Compound & Symmetry & Case & Theory & Remark & Surface formation energy [J m⁻²] \\
\hline
La$_{5}$Th$_{3}$Ge$_{6}$ & No. 146 & (10$\bar{1}$1) facet & DFT-r2SCAN & - & 1.10 \\
InBF4 & Pnma & (210) surface & r²SCAN+rVV10 & - & 0.17 \\
ThRu$_{2}$Be$_{2}$ & No. 70 & (010) facet & DFT-r2SCAN & - & 1.71 \\
2H-copper scandium oxide & No. 194 & (21$\bar{3}$0) facet & DFT-r2SCAN & - & 1.11 \\
cesium calcium phosphate & No. 82 & (110) facet & DFT-r2SCAN & - & 0.57 \\
HfTa$_{2}$Co$_{2}$CuInSn$_{2}$ & No. 38 & (102) facet & DFT-r2SCAN & - & 1.07 \\
AgPa$_{3}$O$_{8}$ & No. 164 & (0001) facet & r²SCAN+rVV10 & - & 0.64 \\
barium aluminum niobate & No. 186 & (11$\bar{2}$0) facet & DFT-r2SCAN & may be polar & 2.08 \\
Y$_{3}$Pt$_{4}$ & No. 148 & (14$\bar{5}$0) facet & DFT-r2SCAN & - & 1.23 \\
TiBeC & No. 194 & (10$\bar{1}$3) facet & DFT-r2SCAN & - & 2.94 \\
MgSiAs2 & Pna21 & (120) surface & DFT-r2SCAN & - & 0.66 \\
V2W & I4/mmm & (101) surface & DFT-r2SCAN & - & 3.11 \\
NaLi$_{3}$MoO$_{5}$ & No. 2 & (001) facet & r²SCAN+U & - & 0.61 \\
In$_{2}$Zr$_{6}$P$_{3}$S$_{6}$ & No. 155 & (0001) facet & DFT-r2SCAN & - & 0.08 \\
Tl$_{4}$Sr$_{3}$O$_{5}$ & No. 12 & (401) facet & DFT-r2SCAN & - & 0.17 \\
Y$_{4}$O$_{4}$NI & No. 164 & (0001) facet & r²SCAN+rVV10 & may be polar & 1.06 \\
Cs2BaSiO4 & C2/m & (001) surface & DFT (LDA) & - & 0.56 \\
β-Sr2SiO4 & P21/c & (110) surface & DFT-r2SCAN & - & 0.97 \\
CuMg$_{23}$Cd$_{7}$GaO$_{32}$ & No. 8 & (110) facet & DFT-r2SCAN & - & 1.25 \\
Rb$_{32}$AcTi$_{7}$O$_{31}$F & No. 1 & (110) facet & DFT-r2SCAN & - & 0.35 \\
MnCr$_{2}$O$_{5}$ & No. 63 & (100) facet & r²SCAN+rVV10 & - & 1.33 \\
HfZrNi6 & Fm-3m & (311) surface, no spin & DFT-PBEsol & - & 2.52 \\
Hg8Cd7PdO16 & P21/c & (010) surface & DFT-r2SCAN & - & 0.55 \\
Cu2V4O11 & C2/m & (110) surface & r²SCAN+U+rVV10 & perhaps lowered by a distortion & 0.60 \\